DFT results

SG4 gives a Ga substitutional on Ge in ordered Sn0.5Ge0.5O2 (Cmmm) (1 of 8 replaced) a substitution energy of 1.24 eV.

DFT-PBEsol predicts that the Ag2SiS3(100) surface (Cmc21) (11.4 Å thick film) has a calculated band gap of 1.68 eV.

AM05 gives Ti2Ni12AlGa (I4/mmm) (remark: doubtful: it includes the strain energy of another functional's geometry) an energy of mixing from TiNi6Ga and TiNi6Al in the P4/mmm structure of 0.750 meV/atom.

DD-RSH-CAM gives a Sr substitutional on Ba (6-fold site) in Ba4HfO6 (R-3c) (1 of 16 replaced) a calculated widest gap near the Fermi level of 5.848 eV and a calculated gap between filled and empty levels of 5.848 eV.

r2SCAN+D3(BJ) predicts that the neutral Hf self-interstitial in HfZrSe3Te (Pm) (24-atom supercell, referenced to the pure elements) (remark: doubtful) has a defect formation energy of -0.98 eV.

rev-vdW-DF2 gives Ti2PBi (P63/mmc) a density of states within about 0.4 eV of the Fermi level of 0.572 states/eV per atom.

DFT-PBEsol predicts that the BaAu(100) surface (Pnma) (16.5 Å thick film) has a surface energy of 0.62 J/m2.

PET-OMat-S (machine-learned potential) predicts that the TaNbMoP3(010) surface (Cm) (8.2 Å thick film) has a surface energy of 2.27 J/m2.

DFT-PBEsol predicts that a slab model of the (100) surface of V3Mo (~9 Å thick ({100} of the parent cubic lattice), outermost V replaced by Cr) has a work function of 3.82 eV.

DFT-HSE06 gives the MgSn2Sb2(100) surface (Cmc21) (4.7 Å thick film) a calculated smallest direct gap of 0.733 eV.

DFT-PBEsol predicts that Y6PbGeC2 (Fm-3m) has a calculated band gap of 0.00 eV.

DFT-r2SCAN gives a Na substitutional on Mo in MgMoN2 (P63/mmc) (1 of 8 replaced) a substitution energy of 6.28 eV.

DFT-PBEsol predicts that a neutral vacant N site (site 1 of 3) in Ti8N4O (P-4m2) (26-atom supercell, referenced to the pure elements) has a defect formation energy of 3.80 eV.

DFT (LDA) predicts that Tl substituting for Ge in GeSb2Te4 (R3m) (1 in 4) has a calculated gap between filled and empty levels of 0.000 eV.

DFT-r2SCAN gives a Bi substitutional on Ge in GeO2 (Ima2) (1 of 12 replaced) a net spin moment of the cell of 1 μB and a largest spin moment on one atom of 0.343 μB.

DFT-HSE06 predicts that Mg2AgInSe4 (Cm) has a calculated smallest direct gap of 1.142 eV.